Au4ZrMg3 (P4/mmm, #123) was studied in r2SCAN, where its average Bader charge of Mg equals 1.61 e, its average Bader charge of Zr equals 1.58 e and its average Bader charge of Au equals -1.60 e. NiTe2O5 (Pnma) was studied in r2SCAN+U, where its average Bader charge of Ni equals 1.38 e, its average Bader charge of Te equals 2.40 e and its average Bader charge of O equals -1.24 e.